rev-vdW-DF2 gives solid Mo(C11H14)(CO)3 (C11H14 has SMILES CC1Cc2ccccc2C1C) (molecular crystal, space group P212121, 4 formula units per primitive cell, hypothetical packing copied from the Cr analogue) (remark: this method missed its lab check on differences between like compounds; this functional's sublimation energies depend on the pseudopotentials) a static sublimation energy (no vibrations) of 118.1 kJ/mol, a sublimation enthalpy at 298 K (estimated as the static energy minus 2RT) of 113.1 kJ/mol, an energy to separate the crystal into unrelaxed molecules of 121.7 kJ/mol and an energy change of a free molecule on relaxing from its shape in the crystal of -3.7 kJ/mol.

DFT-r2SCAN gives the O atom (of those within 4 Å) whose 1s level changes most at interstitial H (charge -1) in amorphous phase of In-Ga-Zn-O with 1:3:2 cation stoichiometry (remark: such values missed their lab check; a learned potential made the glass; some sites aren't minima in HSE06; some sites include a lasting rearrangement of the glass; most sites probably have a lower form) a size of the quadrupole coupling C_Q of ¹⁷O (mean over the 3 sites where it's bonded to 1 In, 1 Ga and 2 Zn) of 2.92 MHz.

r2SCAN + Kubo-Greenwood on PBEsol geometries predicts that randomly distributed H interstitials in CuAl2 in I4/mcm, tetragonal (6.2 per 100 lattice sites, atoms at rest, averaged over directions) (remark: not checked against measurements) has a residual resistivity of 13.0 μΩ cm and a residual resistivity per defect concentration of 2.1 μΩ cm per % of sites.

DFT-r2SCAN gives Ga on Zn's site next to interstitial O in InGaZnO4 in P2/m (Ga and Zn ordered in rows, charge -1, on the O site with 2 Ga at 1.89 to 1.90 Å and 2 Zn at 1.99 to 2.34 Å) (remark: such values missed their lab check, which had only other elements) an initial-state Ga 2p binding-energy shift from the perfect crystal (one atom 1.2 Å from the defect's centre) of -1.15 eV, an initial-state Zn 2p binding-energy shift from the perfect crystal (one atom 2.3 Å from the defect's centre) of -0.67 eV, an initial-state Ga 2p binding-energy shift from the perfect crystal (one atom 2.5 Å from the defect's centre) of -0.68 eV, an initial-state Ga 2p binding-energy shift from the perfect crystal (one atom 2.6 Å from the defect's centre) of -0.42 eV and an initial-state Zn 2p binding-energy shift from the perfect crystal (one atom 3.2 Å from the defect's centre) of -0.87 eV.

r2SCAN-D4//ωB97X-D3(BJ) predicts that the gas-phase dissociative electron attachment e⁻ + BH(NMe2) → BH + NMe2⁻ (remark: not checked against measurements) has a thermochemical threshold energy at 0 K of 4.55 eV.

rev-vdW-DF2//r2SCAN+rVV10 predicts that the reaction [C4H9O3P]H* + HfCl4 → [C4H9O3P]HfCl3* + HCl at a full inhibitor layer of butylphosphonic acid (bound by BuPO3H2 → PC4H10O3* + ½ H2; 5.9 per nm²) on pristine Mo(110) (1.54 nm² cell) (remark: not checked against measurements; from a constrained structure, not a true saddle) has a transition-state energy (relative to the separated reactants) of 4.38 eV and an activation barrier (from the adsorbed state) of 4.69 eV.

DFT-r2SCAN gives an O atom (bonded to 3 Ga at 1.83 to 2.02 Å) in non-crystalline Ga2O3 (defect-free, quenched sample 2) (remark: such values missed their lab check; a learned potential made the glass) a quadrupole coupling C_Q of ¹⁷O of 5.79 MHz and a field-gradient asymmetry η of 0.39.

r2SCAN+rVV10//rev-vdW-DF2 gives the decomposition of adsorbed SiHOCH(CH2N(CH3)2)(CH3) to adsorbed SiOCH(CH2N(CH3)2)(CH3) and adsorbed H over Ni(111) (remark: not checked against measurements) a reaction energy (each species adsorbed separately) of -0.31 eV.

r2SCAN-D4//ωB97X-D3(BJ) gives the gas-phase dissociative electron attachment e⁻ + SiH2(PMe3) → SiH(PMe3)⁻ + H (remark: not checked against measurements) a thermochemical threshold energy at 0 K of 2.68 eV.

DFT-HSE06 gives a vacancy on the silicon sublattice (V_Si) in zircon-type ZrSiO4 (charge -3, spin 1/2, about Cs symmetry, nucleus: Si with 4 O at 1.62 to 1.63 Å, 3.74 Å from the atom with the most spin) (remark: this charge is never the stable one; the isotropic part lacks core polarization) an isotropic ²⁹Si hyperfine coupling a of -24.8 MHz and an axial ²⁹Si hyperfine coupling b (A∥ = a + 2b) of -2.75 MHz.

RPBE predicts that a dangling bond on a Si atom with two Si-Ge bonds and one Si-Si bond near the interface of a HfO2/SiO2 gate stack on Si0.75Ge0.25(001) pseudomorphically strained to Si (0.6 Å into the Si0.75Ge0.25 from interface 4, the lower (001) face of Si0.75Ge0.25 against SiO2, total charge 0, reaction: Si-H → bare Si + H on a nearby anion) (remark: one path at one site in one model; the same calculation in HSE06 missed its lab check) has a forward barrier of 2.08 eV.

ωB97M-V//ωB97X-D3(BJ) predicts that gaseous Ir(CO)(SMe2) (name: carbonyl(dimethyl sulfide)iridium) (remark: not checked against measurements; a ground state's spin is unsure) has an adiabatic ionization energy of 7.45 eV.

DFT-r2SCAN predicts that vacancy-mediated zinc diffusion on the nitrogen sublattice in TiAlN2 in I4_1/amd, tetragonal (an ordered alloy) has a Bader charge of Zn (at the transition state) of -0.94 e, a magnetic moment of Zn (at the transition state) of 0.0 μB, a relaxation volume (at the transition state) of 18.7 Å³, a shortest Zn-N distance (at the transition state) of 1.82 Å, a shortest Zn-Ti distance (at the transition state) of 2.27 Å and a shortest Zn-Al distance (at the transition state) of 2.28 Å.

PBEsol on HSE06 geometries predicts that Cl on O's site next to a vacancy of Al in alpha-Al2O3 in R-3c (charge -1, spin 1/2, about C1 symmetry, nucleus: O with 4 Al at 1.85 to 2.08 Å, 2.31 Å from the atom with the most spin) has an isotropic ¹⁷O hyperfine coupling a of -18.4 MHz, an axial ¹⁷O hyperfine coupling b (A∥ = a + 2b) of -18.5 MHz, a quadrupole coupling eQVzz/h of ¹⁷O of 2.84 MHz and a net spin on the atom (in its Voronoi cell) of 0.113 electrons.

r2SCAN on HSE06 geometries predicts that a chromium–aluminum defect pair (Cr_i–Al_Si) in diamond cubic Si in Fd-3m, cubic (charge 0, spin 5/2, about C3v symmetry, nucleus: Cr with 9 Si at 2.50 to 2.77 Å and 1 Al at 2.51 Å, part of the defect and with the most spin) (remark: not checked against measurements) has a quadrupole coupling eQVzz/h of ⁵³Cr of 1.87 MHz.

RPBE//rev-vdW-DF2 gives SiClCH2CHCH2_ad → SiCH2CHCH2_ad + Cl_ad on IrSi (011) (Si-terminated, axes b < a < c) (remark: the saddle has no imaginary mode on a rigid slab) an activation barrier from the adsorbed reactant of 0.35 eV.

rev-vdW-DF2 gives the elementary step CN* → C* + N* on IrAl(110) (Al/Ir-terminated) (remark: this method missed its lab check) an activation barrier from the adsorbed reactant of 2.47 eV.

HSE06-D3//r2SCAN+rVV10 gives XeF2/chlorinated m-HfO2(-111) with 2.3 terminal + 6.9 bridging Cl nm⁻² (coverage 0.76 per nm², intact) (remark: not checked against measurements; at best metastable, as a reacted form is lower in r2SCAN+rVV10) an adsorption energy (negative if bound) of -0.38 eV.

LC-ωPBE-D3(BJ)/SMD//B3LYP-D4 gives the aqueous reaction Si(CH3)(OSiH3)3 + H2O → CH4 + Si(OH)(OSiH3)3 (undissociated molecules at 1 mol/L in pure water, no explicit solvent) (remark: checked against only a few measurements) a Gibbs energy of reaction at 25 °C of -89.6 kJ/mol.

DD-PBE0 on HSE06 geometries gives As on Si's site next to interstitial F in alpha-quartz SiO2 in P3221 (charge -1, spin 1/2, about C1 symmetry, nucleus: As with 4 O at 1.77 to 1.86 Å and 1 F at 1.84 Å, part of the defect and with the most spin) (remark: this charge is never the stable one; the isotropic part lacks core polarization) an isotropic ⁷⁵As hyperfine coupling a of 4970 MHz and an axial ⁷⁵As hyperfine coupling b (A∥ = a + 2b) of 110 MHz.

rev-vdW-DF2 predicts that Cp adsorbed on Si-terminated C49-TiSi2(021) (axes a < c < b) has a shortest bond from adsorbate C to surface Si of 1.97 Å and a longest C-C bond length within the adsorbate of 1.49 Å.

r2SCAN+rVV10 gives the band of the symmetric N-H stretch of weakly hydrogen-bonded NH2 bonded to Al (2 modes per cell) at the reacting site before the step N-H* + SiMe3(NMe2) → N-SiMe3* + HNMe2 on AlN(10-10) with 1 ML NH2 atop surface Al and 1 ML H atop surface N (one per site) (0.9 nm² cell) (remark: rough for a hydrogen-bonded group) an anharmonic wavenumber (Morse estimate) of 3280 cm-1.

one-shot HSE06 on r2SCAN+rVV10 orbitals and geometries predicts that a free-standing (010) film of 4 cation layers cut from polar orthorhombic (Pca21) Hf0.5Zr0.5O2 (polar axis c, Hf and Zr in alternate planes, with 2 × (O replaced by 2 F) on each face per 27 Å² cell) (remark: not checked against measurements; it may have no barrier to the lower form; only metastable) has a surface energy (mean of both faces, relative to the crystal and free HF and H2O at 0 K) of -0.88 J/m², an energy relative to the bulk monoclinic (P21/c) phase and free HF and H2O at 0 K of -299.2 meV per cation, an energy change from the bare film (per O replaced by 2 F, taking up HF and giving off H2O, negative if favorable) of -2.235 eV and a change in ionisation energy from the bare film (from the bulk band edge, mean of both faces) of 1.21 eV.

r2SCAN + spin-orbit coupling + Boltzmann transport with a constant relaxation time predicts that OsSi2 in C2/m, monoclinic (r2SCAN structure, axes b < c < a) (remark: the same calculation in r2SCAN missed its lab check on Hall coefficients for a constant mean free path; it has a gap, or nearly one, in some functional, so may be no metal; a component's sign depends on the scattering that is assumed; so anisotropic that a polycrystal's value can lie far from the mean) has an ordinary weak-field Hall coefficient at 295 K (negative if electron-like) (averaged over directions) of -39.7 ×10⁻¹⁰ m³/C.